crystal	symmetry	system	theory	remark	result
MgO	Fm-3m	Ti on Mg's site next to a vacancy of Mg, charge -1, spin 1/2, about Cs symmetry, nucleus: Ti with 6 O at 1.95 to 2.17 Å, part of the defect and with the most spin	HSE	transition-metal guests' couplings missed their lab check; the orbital term is left out, and may be large	axial ⁴⁷Ti hyperfine coupling b (A∥ = a + 2b) 17.5 MHz
the reaction W((CH3)3CN)2(N(CH3)2)2(g) + 24 N2O(g) → W(s) + 12 CO2(g) + 15 H2(g) + 26 N2(g)	-	-	optB88-vdW//rev-vdW-DF2	this method missed its lab check, putting depositions too far uphill	electronic reaction energy -50.06 eV; reaction free energy with each gas at 1 bar (200 °C) -72.21 eV; reaction free energy with each gas at 1 bar (300 °C) -75.97 eV; reaction free energy with each gas at 1 bar (400 °C) -79.82 eV
otherwise H-covered Si(110)	-	gain peak (mostly the antisymmetric C-H stretch of CH3 bonded to Si) in the infrared difference spectrum (after less before, reacting groups only, field normal to the surface, 20 cm-1 line width) of the step SiH3CH3(g) → SiH2CH3* + H* (at two bonded surface atoms (bare Ge and bare Ge)), 1.3 nm² cell	r²SCAN+rVV10	the product may have lower forms	harmonic wavenumber 3101 cm-1
a-InGaO (In:Ga = 1:1)	-	In atom (bonded to 6 O; 3.43 Å from the defect) at interstitial H (charge -1; as a hydroxyl; nearest metals Ga at 2.4 Å, Ga at 2.6 Å, Ga at 2.6 Å, In at 2.7 Å and In at 3.4 Å)	HSE06 on r²SCAN geometries	such values missed their lab check, which had only other elements; a learned potential made the glass; metals trap two of the electrons, and in HSE06 such forms are almost never as stable as charge +1	quadrupole coupling C_Q of ¹¹⁵In 135 MHz